DFT results

[r²SCAN] Sn5Ge2Si3 (R3m) (remark: without LO-TO splitting): highest zone-center phonon frequency = 359 cm-1